Relaxed structures from a DFT study of one impact of a neutral 35 eV Ar atom on Si0.5Ge0.5(100)-(2×1), with one Cl on each dimer atom; incident along the normal, aimed at a point 0.1 Å from the highest Si atom, on a line that passes 0.64 Å from Cl 1.9 Å above the top and 0.10 Å from Si at the top

They can include metastable forms, forms that only their symmetry keeps from distorting, and reference structures, such as a clean host or a free molecule. Many lattices were held, and may come from another functional. Learned potentials proposed many of the starting structures, and made any amorphous part.

A slab after an impact (16 Cl, 56 Ge, 32 H and 56 Si atoms), relaxed in r2SCAN with the first 64 atoms held:
160
Lattice="11.0667 11.0667 0 -11.0667 11.0667 0 0 0 25.2" pbc="T T F"
H -0.812 1.961 2.027
H 0.814 3.579 2.035
H -3.577 4.716 2.039
H 1.926 4.693 2.019
H -1.945 6.337 2.039
H 3.593 6.367 2
H -6.345 7.495 2.027
H -0.819 7.492 2.04
H 4.722 7.495 2.027
H -4.719 9.117 2.04
H 0.82 9.111 2.042
H 6.348 9.117 2.04
H -9.136 10.231 2.012
H -3.603 10.232 2.009
H 1.931 10.231 2.012
H 7.464 10.232 2.009
H -7.471 11.91 2.008
H -1.937 11.904 2.006
H 3.596 11.91 2.008
H 9.13 11.904 2.006
H -6.362 12.985 2.013
H -0.812 13.028 2.027
H 4.704 12.985 2.013
H 0.814 14.645 2.035
H -4.697 14.669 2.013
H 6.37 14.669 2.013
H -3.577 15.783 2.039
H 1.926 15.76 2.019
H -1.945 17.403 2.039
H 3.593 17.434 2
H -0.819 18.559 2.04
H 0.82 20.177 2.042
Si 0 2.767 2.954
Si -2.767 5.533 2.954
Ge 2.767 5.533 2.954
Si -5.533 8.3 2.954
Si 0 8.3 2.954
Si 5.533 8.3 2.954
Ge -8.3 11.067 2.954
Ge -2.767 11.067 2.954
Ge 2.767 11.067 2.954
Ge 8.3 11.067 2.954
Ge -5.533 13.833 2.954
Si 0 13.833 2.954
Ge 5.533 13.833 2.954
Si -2.767 16.6 2.954
Ge 2.767 16.6 2.954
Si 0 19.367 2.954
Si 1.383 1.383 4.337
Ge -1.383 4.15 4.337
Si 4.15 4.15 4.337
Si -4.15 6.917 4.337
Si 1.383 6.917 4.337
Si 6.917 6.917 4.337
Ge -6.917 9.683 4.337
Ge -1.383 9.683 4.337
Ge 4.15 9.683 4.337
Ge 9.683 9.683 4.337
Ge -4.15 12.45 4.337
Si 1.383 12.45 4.337
Ge 6.917 12.45 4.337
Ge -1.383 15.217 4.337
Si 4.15 15.217 4.337
Si 1.383 17.983 4.337
Si 2.36 14.208 5.456
Si 2.735 2.791 5.662
Si 0.055 5.501 5.698
Ge 2.794 8.239 5.737
Si -2.799 8.283 5.683
Si 5.775 10.797 5.735
Si -5.511 11.039 5.706
Ge -5.5 16.571 5.72
Si 0.05 16.578 5.694
Si -2.703 19.265 5.677
Ge 2.773 19.329 5.734
Ge -2.7 2.703 5.788
Ge -11.04 11.08 5.765
Ge 0.022 11.101 5.776
Ge -2.722 13.792 5.784
Ge 5.553 16.554 5.76
Cl 4.175 13.317 6.122
Ge -1.419 6.858 6.986
Si 1.422 9.645 7.044
Ge -6.938 12.438 6.981
Ge -1.352 17.908 7.028
Si 1.374 4.103 7.116
Si -9.638 9.67 7.063
Si 6.957 15.125 7.107
Si -4.098 15.209 7.073
Si -1.327 1.354 7.242
Ge -6.892 6.898 7.225
Ge 4.206 6.885 7.229
Ge 7.091 9.473 7.231
Ge -4.148 9.649 7.153
Si -1.337 12.451 7.236
Si 1.294 15.251 7.225
Ge 4.719 11.753 7.637
Si -2.774 5.481 8.388
Ge -0.007 8.285 8.354
Si -8.27 11.026 8.361
Ge -5.512 13.823 8.361
Si -2.734 16.54 8.398
Ge 0.089 19.304 8.38
Si 2.748 10.863 8.52
Si 0.061 2.728 8.57
Ge 2.754 5.455 8.584
Si -5.504 8.278 8.631
Ge -2.718 11.035 8.621
Si 0.019 13.804 8.623
Ge 2.772 16.543 8.647
Si 5.61 8.206 8.697
Ge 8.455 10.962 8.697
Ge 5.839 13.675 8.675
Si -4.075 6.805 9.848
Si -6.95 9.726 9.836
Si -9.608 12.311 9.817
Ge -1.369 4.203 9.879
Ge 1.336 6.953 9.893
Si -1.265 9.606 9.892
Si 1.483 12.335 9.852
Ge -4.218 12.461 9.926
Ge -6.825 15.138 9.941
Ge 4.277 15.066 9.943
Si -3.994 17.843 9.892
Si -1.2 20.556 9.923
Si 4.172 9.638 9.989
Ge -1.323 15.347 9.953
Ge 1.232 17.888 10.035
Ge 7.099 12.348 10.274
Si -4.993 5.051 11.139
Si -0.459 6.022 11.127
Ge -2.216 7.744 11.067
Si -10.531 10.543 11.065
Si 0.511 10.575 11.091
Si -6.031 11.472 11.105
Ge -7.778 13.212 11.09
Ge -3.249 14.355 11.113
Si -4.991 16.107 11.114
Ge -2.082 18.67 11.144
Ge 2.279 19.852 11.076
Ge 2.259 8.808 11.182
Si 5.088 11.432 11.244
Ge 3.333 13.182 11.158
Ge -3.181 3.336 11.308
Si -0.361 16.898 11.58
Cl 0.034 0.045 12.973
Cl -5.558 5.62 13.022
Cl 8.22 8.397 13.043
Cl -5.533 10.965 13.026
Cl -0.006 11.113 12.999
Cl -5.482 16.647 13.032
Cl 0.033 5.543 13.053
Cl -2.761 8.268 13.098
Cl -8.254 8.39 13.146
Cl -8.311 13.7 13.134
Cl 2.604 8.259 13.245
Cl 5.346 10.898 13.207
Cl 2.733 13.717 13.17
Cl -2.771 13.883 13.181
Cl -2.653 3.12 13.396
